We ran scalar-relativistic r2SCAN on an isolated neutral Pd–Bi atom pair (lowest electronic state found, spin-unrestricted) and found that its spin-squared expectation value ⟨S²⟩ at 1.5 Å is 3.76, its spin-squared expectation value ⟨S²⟩ at 1.6 Å is 3.76, its spin-squared expectation value ⟨S²⟩ at 1.8 Å is 0.76, its spin-squared expectation value ⟨S²⟩ at 2 Å is 0.76, its spin-squared expectation value ⟨S²⟩ at 2.2 Å is 0.76 and its spin-squared expectation value ⟨S²⟩ at 2.4 Å is 3.76.
When dissociative electron ionisation of an isolated SiHFClI molecule into SiHFCl⁺, atomic iodine and 2 outgoing electrons is calculated with r2SCAN-D4//ωB97X-D3(BJ) (remark: not checked against measurements), the thermochemical threshold Eth(0 K) is 11.34 eV.
We ran harmonic transition-state theory on optB88-vdW//rev-vdW-DF2 on the reaction CH3CH* + O* → CH2CH* + OH* on the Ni(111) surface (remark: the same calculation in rev-vdW-DF2 missed its lab check on barriers) and found that its log10 of the forward rate coefficient in s⁻¹ per surface site at 200 °C, for unit coverages of the reactants is 0.3, its log10 of the forward rate coefficient in s⁻¹ per surface site at 300 °C, for unit coverages of the reactants is 2.5, its log10 of the forward rate coefficient in s⁻¹ per surface site at 400 °C, for unit coverages of the reactants is 4.0 and its log₁₀(k_−1/s⁻¹), reverse step, per site with θ = 1 for each reacting adsorbate, T = 300 °C is 4.1.
When charge-compensated Al/Ge co-doped polar orthorhombic ZrO2 (Pca2_1) with Al on 6.25% and Ge on 3.12% of cation sites and vacancies on 1.56% of O sites (stress-free, one quasi-random Zr29Al2GeO63 cell, uniform polarization reversal with oxygen crossing the cation planes, through Pbcm) is calculated with HSE06 on r2SCAN+rVV10 geometries (remark: the polar phase is strongly distorted), the computed E_gap (at the transition state) is 4.83 eV.
When the gas-phase addition MoOCl4 + BH3 → MoH(BH2O)Cl4 is calculated with ωB97X-D3(BJ), the Mo partial charge in the first reactant (Hirshfeld scheme) is 0.82 e, the length of the reacting B–H bond in the second reactant is 1.20 Å, the MBO(B–H) for the reacting bond in the second reactant is 0.98 and the Hirshfeld charge on B in the second reactant is 0.18 e.
When the surface reaction SiI3CH2CHCH2_ads → CH2CHCH2_ads + SiI3_ads at the Ni/Si-terminated (111) surface of NiSi is calculated with r2SCAN+rVV10//rev-vdW-DF2 (remark: the same calculation in rev-vdW-DF2 missed its lab check), the activation barrier relative to the adsorbed reactant is 1.53 eV and the TS energy vs. gas-phase reactant is -0.61 eV.
We ran LAK on r2SCAN geometries on an O atom (of a hydroxyl; neighbours In at 2.24 Å (which has 5 O), In at 2.33 Å (6 O), In at 2.37 Å (6 O), Zn at 2.49 Å (5 O); H at 0.972 Å; 0.97 Å from the defect) at interstitial H (charge +1; as a hydroxyl; nearest metals Zn at 2.5 Å, In at 2.7 Å, Zn at 2.7 Å, In at 2.8 Å and Zn at 2.8 Å) in amorphous phase of In-Ga-Zn-O with 3:1:1 cation stoichiometry (remark: such values missed their lab check; a learned potential made the glass) and found that its C_Q (e²qQ/h) of ¹⁷O is -7.31 MHz and its EFG tensor asymmetry is 0.19.
We ran DFT (r2SCAN) on the 60 Ga atoms in amorphous In-Ga-O with In:Ga = 1:5 (defect-free, quenched sample 1) (remark: not checked against measurements; a learned potential made the glass) and found that its average initial-state chemical shift in Ga 1s binding energy for the 31 sites that are 4-fold coordinated by oxygen, referenced to the mean over all gallium sites is 0.05 eV, its average initial-state chemical shift in Ga 1s binding energy for the 25 sites that are 5-fold coordinated by oxygen, referenced to the mean over all gallium sites is 0.00 eV and its average initial-state chemical shift in Ga 1s binding energy for the 4 sites that are 6-fold coordinated by oxygen, referenced to the mean over all gallium sites is -0.40 eV.
When a C atom (bonded to H and 2 C, and to Mo of the surface; C-C 1.44 to 1.47 Å, C-surface Mo 2.46 Å) of intact adsorbed thiophene on bare Mo(110) slab (coverage 0.89 per nm²) is calculated with r2SCAN on r2SCAN+rVV10 geometries (remark: at best metastable, as a reacted form is lower), the C Bader charge (ground state) is -0.29 e, the net Bader charge of the core-ionized carbon atom, core-hole charge included is -1.21 e and the core-hole-induced increase in the adsorbate's Bader electron count (overestimates CT) is 0.83.
When a defect pair of a substitutional Zn atom and a substitutional Bi atom (Zn_Si–Bi_Si) in Si (silicon) (net spin 1 μB at charge 0 and 0 μB at charge -1) is calculated with hybrid DFT (HSE06), the E(0/-1) - E_VBM is 0.29 eV and the E_CBM - E(0/-1) is 0.85 eV.
When the initial uptake of methoxo(methyl)bis(methylcyclopentadienyl)hafnium after the inhibitor trimethoxy(propyl)silane (100 Pa; a layer with a one-molecule gap in each cell wherever it stays) on clean copper (111) versus OH-terminated amorphous SiO2 (4.1 OH/nm²) (precursor at 10 Pa) is calculated with transition-state theory on r2SCAN+rVV10 (no better than guessing on published processes) (remark: this method missed its lab check on sticking probabilities; first steps on ideal surfaces, not a film's selectivity; one patch of a glass that a learned potential made; the limits are for a further step that takes 1 s or no time; the reference surface relaxed to a lower form; the slab has a lower form; this approach missed its lab check on selectivity; uptake on Cu(111) may be too high), the lower bound on the base-10 logarithm of the uptake rate on Cu(111) relative to SiO2 at 150 °C is -5.2, the lower bound on the base-10 logarithm of the uptake rate on Cu(111) relative to SiO2 at 250 °C is -5.1, the lower bound on the base-10 logarithm of the uptake rate on Cu(111) relative to SiO2 at 350 °C is -4.3, the upper end of the range of log10(rate on Cu(111) / rate on SiO2) for uptake at 150 °C is 0.0, the upper end of the range of log10(rate on Cu(111) / rate on SiO2) for uptake at 250 °C is -0.1 and the upper end of the range of log10(rate on Cu(111) / rate on SiO2) for uptake at 350 °C is 0.0.
When the reaction O-H* + GaMe3 → O-GaMe2* + CH4 (GaMe3 = trimethylgallium) at a full inhibitor layer of (dimethylamino)trimethylsilane (bound by SiMe3(NMe2) + H* → SiC3H9* + C2H7N; 2.7 per nm²), less one molecule per cell, on amorphous Al2O3 with 7.2 OH per 100 Å² of surface (1.11 nm² cell, gas at 10 Pa) is calculated with transition-state theory on optB88-vdW//r2SCAN+rVV10 (remark: not checked against measurements; one patch of a glass that a learned potential made; the slab has a lower form; with estimated vibrations), the log10 of the net turnover frequency in s⁻¹ at 150 °C, neglecting competing reactions is 4.4, the log10 of the net turnover frequency in s⁻¹ at 250 °C, neglecting competing reactions is 4.3 and the log10 of the net turnover frequency in s⁻¹ at 350 °C, neglecting competing reactions is 4.2.
We ran CCSD(T)//ωB97X-D3(BJ) on electron-impact ion-pair formation from gas-phase SnCl2(OH)2 giving SnCl(OH)2⁺ and Cl⁻ (remark: not checked against measurements) and found that its thermochemical threshold Eth(0 K) is 8.44 eV.
When the reaction CN* → C* + N* on Si-terminated C49-TiSi2(021) (axes a < c < b) is calculated with harmonic transition-state theory on RPBE//rev-vdW-DF2, the log10 of the forward rate constant in s⁻¹ at 200 °C is 6.1, the log10 of the forward rate constant in s⁻¹ at 300 °C is 7.3, the log10 of the forward rate constant in s⁻¹ at 400 °C is 8.2 and the log₁₀(k_−1/s⁻¹), reverse step, per site with θ = 1 for each reacting adsorbate, T = 300 °C is -3.2.
When outward diffusion of H at the Ru(0001) surface (the most weakly bound atom of an adsorbed layer of 10.5 H atoms/nm² (6 per cell), with the others left on the surface, from its most stable site up to 2.15 Å deep to that on the surface) is calculated with RPBE on rescaled rev-vdW-DF2 geometries (remark: not checked against measurements; the saddle leads to a state with another adatom moved), the zero-point-exclusive overall barrier height is 0.06 eV.
When the aqueous cleavage of the Si-N bond of Si(NH2)2(OH)-N(SiH3)2 (a cluster model of silicon nitride) by HF2⁻ (3 further explicit waters, etchant at 1 mol/L, associative path) is calculated with LC-ωPBE-D3(BJ)/SMD//B3LYP-D4 (remark: this method missed its lab check), the Gibbs energy change ΔG for forming the prereaction complex from the separated reactants at 25 °C is 15.4 kJ/mol, the Gibbs free energy of the first transition state (Si-F bond formation) relative to the separated reactants at 25 °C is 38.5 kJ/mol, the ΔG of the first intermediate (adduct) vs. separated reactants at 25 °C is -13.7 kJ/mol, the ΔG of the second intermediate vs. separated reactants (adduct, 25 °C) is 29.3 kJ/mol, the G_rel of the 3rd TS (H transfer, T = 25 °C, zero at separated reactants) is 45.3 kJ/mol and the Gibbs free energy of the third intermediate (adduct) relative to the separated reactants at 25 °C is 38.3 kJ/mol.